Formula & Space group & System & Method & Remark & Result & experiment \\
\hline
gaseous HfF4(CO) & - & name: carbonyltetrafluorohafnium & ωB97M-V//ωB97X-D3(BJ) & not checked against measurements; probably too low, as the hole spreads too widely & vertical ionisation energy (VIE) 14.15 eV & - \\
a-InGaZnO$_4$ (low density, 5.53 g/cc) & - & O atom (bonded to 2 In and 1 Ga; to 3 In and 1 Ga without the defect; 2.71 Å from the defect) at an O vacancy holding one H (charge -1; as H on metal; the missing O was bonded to 3 In and 1 Ga; nearest metals Ga at 1.9 Å, In at 2.6 Å, In at 2.7 Å, In at 3.1 Å and Ga at 3.2 Å) & r2SCAN meta-GGA & not checked against measurements; a learned potential made the glass; metals trap two of the electrons, and in HSE06 such forms are almost never as stable as charge +1; includes a lasting rearrangement of the glass; without the cell's charged background, about 0.2 eV higher per unit of positive charge; with the core hole its sign may differ & ΔE$_B$(O 1s, initial state) with respect to the pristine-film O average -0.17 eV; initial-state chemical shift of the O 1s XPS binding energy from the same atom's defect-free value -0.37 eV & - \\
alpha-Ga$_2$O$_3$ & R$\bar{3}$c & arsenic atom occupying an oxygen lattice site & DD-RSH-CAM & the host's gap may be too wide; this method missed its lab check & (+1/-1) level relative to the valence band maximum 4.31 eV; (+1/-1) level's depth below the conduction band minimum 1.59 eV & - \\
α-Al$_2$O$_3$ & R$\bar{3}$c & zinc hopping between interstitial positions, path: the lowest for long-range travel, charge +2 & r2SCAN meta-GGA & a rival form or path lies close; not checked against measurements & activation energy for migration under hydrostatic strain, volume change -1.5% 2.538 eV; activation energy for migration under hydrostatic strain, volume change +1.5% 2.099 eV; activation energy for migration under -2% biaxial strain in the (001) plane 2.254 eV; activation energy for migration under +2% biaxial strain in the (001) plane 2.316 eV; lowest migration barrier over all orientations with uniaxial stress along [100] giving -1% strain 2.291 eV; lowest migration barrier over all orientations with uniaxial stress along [100] giving +1% strain 2.298 eV & - \\
gaseous YCp3(CO) & - & - & PBE0-D3(BJ) & - & shortest Y-C bond length (center to ligand) 2.477 angstrom; r$_{max}$(Y–C), central atom to ligand 2.724 angstrom; intrinsic atomic orbital charge on the central Y 1.05 e; net Bader charge on the Y center 1.92 e & - \\
transformation of HBr plus In(OH)$_2$(PH$_2$)(H$_2$O) into PH$_3$ plus InBr(OH)$_2$(H$_2$O) under aqueous conditions & - & 1 mol dm⁻³ in pure water, undissociated forms, no explicit solvent & PBE0-D3(BJ)/SMD//B3LYP-D4 & checked against only a few measurements & reaction Gibbs energy Δ$_r$G at 25 °C -75.4 kJ mol⁻¹ & - \\
otherwise unpassivated Si(001)-(2×1) & - & reaction F* + H* → HF(g) (recombinative desorption) at the two atoms of one dimer (Ge-F and Ge-H), surface supercell of 2.36 nm² & r2SCAN+rVV10 & - & transition-state interatomic distance of the F–H bond made in the reaction 1.24 angstrom; transition-state interatomic distance of the Ge–H bond broken in the reaction 1.80 angstrom; transition-state interatomic distance of the Ge–F bond broken in the reaction 2.00 angstrom; lower bound on the imaginary mode frequency at the first-order saddle point 1096 cm⁻¹ & - \\
surface reaction CHC(O)O_ads → CO$_2$_ads + CH_ads over Rh(211) & - & - & harmonic transition-state theory on optB88-vdW//rev-vdW-DF2 & the same calculation in rev-vdW-DF2 missed its lab check on barriers & decadic logarithm of the forward rate coefficient in s⁻¹ at 200 °C 5.2; decadic logarithm of the forward rate coefficient in s⁻¹ at 300 °C 6.6; decadic logarithm of the forward rate coefficient in s⁻¹ at 400 °C 7.6; log10 of the reverse rate coefficient in s⁻¹ per surface site at 300 °C, for unit coverages of the reacting species 1.4 & - \\
hexagonal close-packed Ti & - & - & r2SCAN meta-GGA & the lattice has imaginary phonons at 295 K in one or more functionals & lattice parameter along the a axis 2.9357 angstrom; unit cell dimension c 4.6383 angstrom & a = 2.95, c = 4.72 Å (α, hcp, phase stable below 880 C) \\
an extra Ga atom in amorphous SiOₓ with x = 1.5 & - & charge +3, mean over cells' lowest sites & r2SCAN meta-GGA & the glass is a bond-switching model & net magnetic moment (spin) 0 Bohr magnetons & - \\
diamond cubic Si & Fd-3m & Al on Si's site next to a vacancy of Si, charge -2, spin 1/2, about C2h symmetry & DD-PBE0 on HSE06 geometries & - & combined contribution of all aluminum atoms to the net spin magnetisation 0.03 electrons; combined contribution of all silicon atoms to the net spin magnetisation 0.97 electrons & - \\
gas-phase dissociative ionization e⁻ + Fe(CO)3(NMe3) → Fe(CO)3 + NMe3⁺ + 2 e⁻ & - & - & r2SCAN-D4//ωB97X-D3(BJ) & not checked against measurements & minimum energy thermochemically required for the reaction at 0 K 8.96 eV & - \\
amorphous HfO2 with 6.7 OH per nm² & - & Cl atom (bonded to Mo) of intact adsorbed MoO2Cl2, coverage 0.84 per nm² & HSE06 ΔSCF on r2SCAN+rVV10 geometries & its lab check passed, but had no case like this; one small patch, and a learned potential made the glass & chlorine 2p3/2 ionisation energy referred to the adsorbate-free surface's vacuum level after calibration against a single measured line 203.70 eV & - \\
gaseous Ga(NEtMe)2 & - & name: bis(ethylmethylamido)gallium & ωB97M-V without VV10//ωB97X-D3(BJ) & not checked against measurements & mean static electronic polarisability 19.8 Å^3 & - \\
Ta & Im$\bar{3}$m & tensile loading in the [111] direction, uniaxial stress state & r2SCAN meta-GGA & - & volume change at 1% tensile strain 0.3 %; volume change at 2.5% tensile strain 0.9 %; volume change at 5% tensile strain 1.7 %; volume change at 7.5% tensile strain 2.4 %; volume change at 8.8% tensile strain 2.6 % & - \\
gaseous TiF2(NH3)⁻ & - & doublet, anion of: amminedifluorotitanium & ωB97X-D3(BJ) & - & r(Ti-F) (center to ligand) 1.852 angstrom; Ti–N interatomic distance 2.222 angstrom; F-Ti-F bond angle 136 °; minimum bond angle θ(F–Ti–N) 111 °; max. bond angle F-Ti-N 113 ° & - \\
indium gallium oxide (amorphous, 1 In per 1 Ga) & - & O atom (bonded to 2 In and 1 Ga; 3.05 Å from the defect) at an O vacancy (charge +2; the missing O was bonded to 1 In and 3 Ga; nearest metals In at 2.0 Å, Ga at 2.3 Å, Ga at 2.5 Å, Ga at 2.6 Å and Ga at 2.9 Å) & LAK on r2SCAN geometries & such values missed their lab check; a learned potential made the glass & nuclear quadrupole coupling constant C_Q of ¹⁷O 5.70 MHz & - \\
gas-phase electron–SiOF$_2$ collision process yielding the SiOF⁺ fragment ion, a neutral F atom and 2 free electrons & - & - & ωB97M-V//ωB97X-D3(BJ) & not checked against measurements & minimum energy thermochemically required for the reaction at 0 K 16.23 eV & - \\
solid Sn(C5H10NS2)2(tBu)2 (C5H10NS2 has SMILES CC(C)N(C)C(=S)[S-]) & - & crystal of discrete molecules packed in P2/c, 2 f.u. in the primitive cell & rev-vdW-DF2 & this method missed its lab check on differences between like compounds; this functional's sublimation energies depend on the pseudopotentials & energy of sublimation in the static-lattice approximation 171.6 kJ mol⁻¹; sublimation enthalpy at 298 K from the static energy with a −2RT correction 166.7 kJ mol⁻¹; ΔE (crystal → unrelaxed gas-phase molecules) 184.9 kJ mol⁻¹; energy change on relaxing an isolated molecule from its crystal geometry -13.2 kJ mol⁻¹ & - \\
amorphous mixed oxide of indium, gallium and zinc in the atomic proportions 1:1:2 & - & O atom (bonded to 2 In and 2 Ga; 3.09 Å from the defect) at an O vacancy holding one H (charge -1; as H on metal; the missing O was bonded to 2 Ga and 1 Zn; nearest metals In at 1.8 Å, Zn at 2.1 Å, Ga at 2.7 Å, In at 3.0 Å and Ga at 3.1 Å) & LAK on r2SCAN geometries & such values missed their lab check; a learned potential made the glass; it may ionize in a larger cell; metals trap two of the electrons, and in HSE06 such forms are almost never as stable as charge +1 & nuclear quadrupole coupling constant C_Q of ¹⁷O 1.57 MHz & - \\
atomic O on the Ru/Si-terminated CsCl-type RuSi(110) surface & - & least tightly bound of 4 adsorbed O per cell (5.5 per nm²), on its energetically most favorable site, with the others kept on the surface & rev-vdW-DF2 & the layer reconstructs the surface, and other reconstructions may be lower & maximum displacement of a substrate atom due to all O atoms in the supercell 1.24 angstrom; energy needed to deform the host lattice to accommodate all O atoms in the cell 3.15 eV & - \\
indium gallium oxide (amorphous, 3 In per 1 Ga) & - & O atom (bonded to 3 In and 1 Ga; 2.79 Å from the defect) at interstitial H (charge -1; as H on metal; nearest metals In at 1.8 Å, In at 2.2 Å, In at 2.5 Å, In at 3.0 Å and In at 3.1 Å) & LAK on r2SCAN geometries & such values missed their lab check; a learned potential made the glass; usually not the lowest form at this charge & nuclear quadrupole coupling constant C_Q of ¹⁷O 2.56 MHz & - \\
gas-phase reaction CF2CCHCCF → CFCCHCCF + F & - & - & a collision-limit estimate on PBE0-D3(BJ) with Lindemann falloff & not checked against measurements & log10 of the upper-bound first-order rate constant (s⁻¹) at 300 °C under 100 Pa of N$_2$ -23.1 & - \\
gaseous PdBr2 & - & name: palladium dibromide & CCSD(T)//ωB97X-D3(BJ) & not checked against measurements & adiabatic ionization potential with rearrangement of the cation 9.38 eV; vertical EA 2.86 eV; EA_adiab 4.09 eV; VDE (anion) 4.42 eV & - \\
clean Ru(0001) & - & reaction RuO4 → RuO3* + O* at a full inhibitor layer of butyl(dimethylamino)dimethylsilane (bound by SiMe2(nBu)(NMe2) → SiC8H20N* + ½ H2; 1.9 per nm²), supercell area of 1.57 nm² & rev-vdW-DF2//r2SCAN+rVV10 & not checked against measurements; the inhibitors move aside, over an unknown barrier & energy change of reaction from isolated reactants to adsorbed products -4.21 eV & - \\
fluorinated m-ZrO$_2$(001), with 7.5 bridging F per nm², after adsorbing 3.7 HF per nm² & - & cell area 1.07 nm² & HSE06//r2SCAN+rVV10 & - & modification-induced vacuum level shift, measured against the potential deep inside the slab 0.12 eV & - \\
Cl substituting for Si at the coincidence interface of C54 TiSi2(001) with Si-terminated 3C-SiC(111) & - & one solute in every 0.59 nm², 3:7 surface cells coincident, 10.7° twist, SiC lattice strained by 1.6% and 1%, axes ordered from a (shortest) to c (longest) & r2SCAN meta-GGA & not checked against measurements; an idealized interface, with no sites tried inside the SiC; includes a transfer of charge that parted faces wouldn't have & FS segregation energy on the SiC side of the fracture with respect to substitutional solute in bulk TiSi$_2$ (negative favors segregation) -3.31 eV & - \\
Mo & Im$\bar{3}$m & B interstitial at the (112) CTB & r2SCAN meta-GGA & - & Q$_{Bader}$(B), lowest-energy fault site -1.11 e; d$_{min}$(B–X) at the minimum-energy site in the fault, X = any neighbouring atom 2.089 angstrom; Bader charge on B in the bulk-like region far from the fault -1.11 e; shortest interatomic distance to B at a site far from the fault 1.991 angstrom; defect relaxation volume away from the fault, in the bulk-like region 9.8 Å^3 & - \\
beta-NbPd$_3$ & Pmmn & crystal structure from r2SCAN, cell edges c, a, b in order of increasing length & LAK + Boltzmann transport with a constant mean free path & the same calculation in r2SCAN missed its lab check; a component's sign depends on the scattering that is assumed; so anisotropic that a polycrystal's value can lie far from the mean & ordinary low-field Hall coefficient R$_H$ for B ∥ a at 295 K (negative for electrons) 3.11 ×10⁻¹⁰ m³/C; ordinary Hall coefficient for B ∥ b and ω$_{cτ}$ ≪ 1 at 295 K (R$_H$ < 0 for electrons) -2.63 ×10⁻¹⁰ m³/C; 295 K low-field ordinary Hall coefficient (B along c, electrons negative, holes positive) 4.52 ×10⁻¹⁰ m³/C; ordinary ⟨R$_H$⟩ (295 K, B → 0, orientation average) 1.67 ×10⁻¹⁰ m³/C & - \\
Mg-doped wurtzite ZnO with Mg on 75% of cation sites & - & cell and ions relaxed to zero stress, single Mg$_{36}$Zn$_{12}$O$_{48}$ SQS cell & DFT (PBEsol) & the same calculation in HSE06 missed its lab check & calculated band gap E$_g$ (counting any defect levels) 2.51 eV & - \\
the gas-phase abstraction BBr3 + CH3 → BBr2 + CH3Br & - & - & transition-state theory with Eckart tunneling on ωB97M-V//ωB97X-D3(BJ) & - & decadic logarithm of the fraction of reactive collisions in the infinite-pressure limit at 100 °C -20.0; decadic logarithm of the fraction of reactive collisions in the infinite-pressure limit at 200 °C -16.6; decadic logarithm of the fraction of reactive collisions in the infinite-pressure limit at 300 °C -14.3; decadic logarithm of the fraction of reactive collisions in the infinite-pressure limit at 400 °C -12.7 & - \\
an adlayer of CH3O on Si-terminated NiSi2(111) & - & 1.15 nm² cell & rev-vdW-DF2 & not checked against measurements; the surface itself rearranges & mean energy of formation per adspecies at a surface density of 8.7 nm⁻², relative to CH$_4$(g), H$_2$O(g) and H$_2$(g) 0.18 eV; mean energy of formation per adspecies at a surface density of 9.5 nm⁻², relative to CH$_4$(g), H$_2$O(g) and H$_2$(g) 0.29 eV & - \\